compound	space group	system	method	remark	result
alpha-quartz SiO2	P3221	vanadium replacing silicon, charge -1, spin 1, about C2 symmetry, nucleus: O with 1 Si at 1.58 Å and 1 V at 1.86 Å, 1.86 Å from the atom with the most spin, mean of 4 alike	PBEsol on HSE06 geometries	-	a_iso(¹⁷O) 4.93 MHz; ¹⁷O anisotropic hfi parameter (A∥ − a)/2 1.45 MHz; ¹⁷O nuclear quadrupole coupling e²Qq/h -2.97 MHz; integrated spin magnetization in the atom's Voronoi volume 0.047 electrons
monoclinic HfO2	P21/c	interstitial N next to interstitial N, charge +1, spin 1/2, about C1 symmetry, nucleus: O with 3 Hf at 2.04 to 2.12 Å, 2.53 Å from the atom with the most spin	HSE	this charge is never the stable one	a_iso(¹⁷O) -10.2 MHz; ¹⁷O anisotropic hfi parameter (A∥ − a)/2 -4.29 MHz; integrated spin magnetization in the atom's Voronoi volume 0.025 electrons; s-projected spin magnetization within the atom's PAW sphere 0.001 electrons; PAW-sphere p spin population of the atom 0.020 electrons